Calculated properties

Rb2Co3Ga13 (Pmma), (001) face, NM calculation / r²SCAN / work function 1.45 eV
LaScHf2N4 (R-3m), (01-15) face / r²SCAN / work function 2.37 eV